Calculated properties

Formula & Space group & Theory & Volume [Å³ per atom] \\
\hline
tetragonal B₅N₄P & I4̄, no. 82 & PET-MAD-S 1.6+D3(BJ) (machine-learned potential) & 7.0 \\